Formula	Space group	Case	Method	Surface energy [J/m²]
orthorhombic tantalum niobium boride (Ta$_3$Nb$_2$B$_6$)	Amm2	(113) surface plane	DFT (r2SCAN)	2.96
FeAl	P4/mmm	(001) surface	DFT (r2SCAN)	2.54
orthorhombic Ti$_2$AsH(150) surface	Cmcm	-	DFT (r2SCAN)	1.56
rhombohedral scandium indium telluride (ScInTe$_3$)	R3m	(0001) surface plane	DFT (r2SCAN)	0.08